DFT results

Within DFT (r2SCAN), rhombohedral Ba2LaTaO6 (space group R-3) is found to have a lowest ω_opt(Γ) (< 0 if imaginary) of 29.82 cm⁻¹, an average high-frequency dielectric constant of 4.311, an orientationally averaged refractive index in the long-wavelength limit of 2.076 and a birefringence (ne − no) of -0.026.
Lu3Y2GaN6 (space group P-6m2) (on the lattice of Sc3Y2GaN6) was studied in DFT (r2SCAN), where its lowest ω_opt(Γ) (< 0 if imaginary) equals 74.90 cm⁻¹, its average high-frequency dielectric constant equals 6.627 and its orientationally averaged refractive index in the long-wavelength limit equals 2.574.